Calculated properties

tetragonal NaLiSrSiO<sub>4</sub> in I-4, (001) in-plane biaxial strain of -3% | r2SCAN+D4 (remark: without LO-TO splitting) | highest zone-center phonon frequency 899 cm⁻¹
SrPt3Tl2 in P6/mmm | PBEsol (remark: without LO-TO splitting) | highest zone-center phonon frequency 176 cm⁻¹
CaMgNi4 in F-43m | HSE06 (remark: without LO-TO splitting) | highest zone-center phonon frequency 283 cm⁻¹
orthorhombic Al<sub>2</sub>SiO<sub>5</sub> in Cmcm, with the lattice vectors of Al<sub>2</sub>TiO<sub>5</sub> | PBEsol (remark: without LO-TO splitting) | highest zone-center phonon frequency 873 cm⁻¹
tetragonal CoAgSn<sub>4</sub> in P4/mmm, with the lattice vectors of CoCuSn<sub>4</sub> | HSE06 (remark: without LO-TO splitting) | highest zone-center phonon frequency 204 cm⁻¹
tetragonal TaCoGe in P4/nmm | r2SCAN (remark: without LO-TO splitting) | highest zone-center phonon frequency 323 cm⁻¹
orthorhombic Ca<sub>2</sub>ZnNi<sub>2</sub> in Immm, (100) in-plane biaxial strain of +1.6% | r2SCAN (remark: without LO-TO splitting) | highest zone-center phonon frequency 218 cm⁻¹
1T-manganese diselenide, (0001) in-plane biaxial strain of +0.75% | rVV10 (remark: without LO-TO splitting) | highest zone-center phonon frequency 267 cm⁻¹
Ta3Rh5 in Cmmm, -1.6% biaxial strain in the (001) plane | HSE06 (remark: without LO-TO splitting) | highest zone-center phonon frequency 232 cm⁻¹
monoclinic Ta<sub>5</sub>Ru in C2/m, uniaxial [010] strain of +1.5% | r2SCAN (remark: without LO-TO splitting) | highest zone-center phonon frequency 206 cm⁻¹
rhombohedral Hf<sub>2</sub>V<sub>3</sub>Co in R-3m, uniaxial [11-20] strain of -2% | PBEsol (remark: without LO-TO splitting) | highest zone-center phonon frequency 333 cm⁻¹
tetragonal NaTiSe<sub>2</sub> in I-4m2 | PBEsol (remark: without LO-TO splitting) | highest zone-center phonon frequency 319 cm⁻¹